Computed values

compound	space group	theory	result
Ba₂Pd₃O₄Cl₂	I4/mmm	HSE06	calculated least direct gap 0.30 eV; density 5.24 g/cm³
Fe₅F₁₄	Cmmm	r2SCAN+U	volume 15.6 Å³/atom
Ca₂PN₃	Cmc2₁	r2SCAN	density 3.08 g/cm³; cohesive energy 4.88 eV/atom
LiBaVO₄	P6₃	r2SCAN	magnetic moment 0.00 μB/atom
VW₂C₃	R3̄m	r2SCAN	volume 9.9 Å³/atom
Fe₂Co₄AlAs	P4/mmm	r2SCAN	formation energy -0.27 eV/atom
NaTiO₂F	Pna2₁	r2SCAN	density 3.63 g/cm³; cohesive energy 5.60 eV/atom
EuAuGe	P63/mmc	r2SCAN	largest atomic moment 6.76 μB; magnetisation 0.00 T; size of the spin polarisation at Fermi level 0.0 %; lead of parallel spins over the best other order -3 meV per magnetic atom